When a (010)-oriented Hf2Re5WY surface (Cmcm, #63) is calculated with r2SCAN, the surface energy σ is 2.75 J/m2. We ran PBEsol against the same mixture relaxed again on Au2C3Ta6 (R-3m, #166) (compare: mixture) and found that its energy above the competing phase assemblage at the GGA-PBEsol level is 4 meV per atom. We ran HSE06 on Al2Li8S7 (P-1, #2) and found that its theoretical minimum direct band gap is 4.51 eV. When NaCr4Rh(CO)20(C2HNF2)3(CN)F2 (P1, #1) is calculated with r2SCAN+rVV10, the mass density is 2.23 g/cc and the cohesive energy per atom is 5.43 eV per atom.